At the PBEsol on r2SCAN geometries level, slip by 1/3[21̄1̄0] on the (011̄1) plane in zirconium diboride (#191) (interlayer distance across the slip plane: 1.45 Å) (remark: not checked against measurements) shows a γ_usf with in-plane atomic positions held fixed and relaxation along the plane normal of 4322 mJ/m².
At the HSE06 on r2SCAN geometries level, slip by 1/6[112̄] on the (111) plane in gallium phosphide (#216) (glide set, hole-doped to 2×10²⁰ h⁺/cm³) (remark: not checked against measurements) shows a γ_usf with in-plane atomic positions held fixed and relaxation along the plane normal of 1366 mJ/m² and a generalised stacking fault energy at complete slip, with relaxation restricted to the normal direction of 37.3 mJ/m².
According to PBEsol on r2SCAN geometries, slip by 1/3[2-1-10] on (01-10) in V2AlC (P63/mmc) (between atomic planes 0.83 Å apart) (remark: not checked against measurements) has a γ_usf with in-plane atomic positions held fixed and relaxation along the plane normal of 3100 mJ/m².
According to LDA on r2SCAN geometries, slip by 1/6[112̄] on the (111) plane in boron nitride (#216) (glide-set plane, 2% in-plane biaxial tension) (remark: not checked against measurements) has a γ_usf with in-plane atomic positions held fixed and relaxation along the plane normal of 3249 mJ/m² and a generalised stacking fault energy at complete slip, with relaxation restricted to the normal direction of 246 mJ/m².
At the PBEsol on r2SCAN geometries level, slip by 1/3[-12-10] on (10-10) in Ti (P63/mmc) (remark: not checked against measurements) shows a γ_usf with in-plane atomic positions held fixed and relaxation along the plane normal of 270 mJ/m².
At the PBEsol on r2SCAN geometries level, slip by 1/3[1̄21̄0] on the (101̄0) plane in indium nitride (#186) (cut between planes with d = 2.05 Å, electron carrier density 10×10²⁰ cm⁻³) (remark: not checked against measurements) shows a γ_usf with in-plane atomic positions held fixed and relaxation along the plane normal of 1389 mJ/m².
According to LDA on r2SCAN geometries, slip by 1/3[11̄00] on the (0001) plane in aluminum nitride (#186) (glide-set plane, stretched 3% along the slip-plane normal, with the work term of that constant normal stress included in the energy) (remark: not checked against measurements) has a γ_usf with in-plane atomic positions held fixed and relaxation along the plane normal of 2239 mJ/m² and a generalised stacking fault energy at complete slip, with relaxation restricted to the normal direction of 134 mJ/m².
According to RPBE on r2SCAN geometries, slip by 1/2[11̄1] on the (110) plane in tungsten (#229) (2% biaxial tensile strain in the plane) (remark: not checked against measurements) has a γ_usf with in-plane atomic positions held fixed and relaxation along the plane normal of 1708 mJ/m².
According to r²SCAN, slip by 1/3[1̄1̄23] on the (112̄2) plane in zinc oxide (#186) (interlayer distance across the slip plane: 1.04 Å) (remark: not checked against measurements) has a γ_usf with in-plane atomic positions held fixed and relaxation along the plane normal of 1680 mJ/m², a u_max/u_slip on the γ-line, with relaxation only perpendicular to the slip plane of 0.75 and a theoretical shear strength from the maximum slope of the γ-surface slip path, with relaxation only perpendicular to the slip plane of 19.28 GPa.
At the r²SCAN level, slip on (011) with slip vector [100] in tungsten disilicide (#139) (interlayer gap 1.00 Å at the cut, pre-stretched by 3% along the slip-plane normal, stress held constant and its work counted) (remark: not checked against measurements) shows a γ_usf with in-plane atomic positions held fixed and relaxation along the plane normal of 1547 mJ/m², a u_max/u_slip on the γ-line, with relaxation only perpendicular to the slip plane of 0.5 and a theoretical shear strength from the maximum slope of the γ-surface slip path, with relaxation only perpendicular to the slip plane of 19.06 GPa.
At the RPBE on r2SCAN geometries level, slip by 1/2[1-11] on (110) in CoAl (Pm-3m) (under 3% tensile strain along the plane's normal, counting the work against that constant stress) (remark: not checked against measurements) shows a γ_usf with in-plane atomic positions held fixed and relaxation along the plane normal of 1014 mJ/m² and a generalised stacking fault energy at complete slip, with relaxation restricted to the normal direction of 952 mJ/m².
According to LDA on r2SCAN geometries, slip by 1/3[1̄21̄0] on the (101̄0) plane in indium phosphide (#186) (interlayer distance across the slip plane: 2.41 Å) (remark: not checked against measurements) has a γ_usf, relaxed parallel as well as perpendicular to the slip plane of 928 mJ/m².